Simulation summary

Sn2GeSi (R3m), neutral O interstitial, 28-atom cell by DFT-PBE -> average DOS within approximately ±0.4 eV of the Fermi level 0.191 states/eV per atom
Ti3VO8 (Cm) by DFT-PBE -> polycrystalline transverse sound velocity 3.942 km s⁻¹, Debye temperature from elastic constants 576.1 K